Calculated properties

C16H8F6O6S2 (P-1) (at 1.5 GPa) was studied in DD-r²SCANH, where its theoretical E_gap equals 3.91 eV. HfNbCrN3 (C2/m) was studied in r2SCAN (remark: not the ground state), where its theoretical E_gap equals 0.00 eV. YPt2B2C (I4/mmm) (uniaxial [001] strain of +2%, laterally clamped) was studied in rev-vdW-DF2, where its theoretical E_gap equals 0.00 eV. In experiments on unstrained YPt2B2C (LuNi2B2C type, I4/mmm), the band gap is 0 eV (a metal, no gap). Co2TiSi2 (I4/mmm) (constrained to the Co2HfSi2 lattice) was studied in HSE06, where its theoretical E_gap equals 0.00 eV.